At the PBEsol on HSE06 geometries level, B on Mg's site next to a vacancy of O in MgO (Fm-3m) (charge 0, spin 1/2, about Cs symmetry, nucleus: Mg with 5 O at 2.04 to 2.11 Å, 3.9 Å from the atom with the most spin) shows a ²⁵Mg nuclear quadrupole coupling constant of 2.24 MHz and a spin density integrated over the atom's Voronoi cell of 0.100 electrons.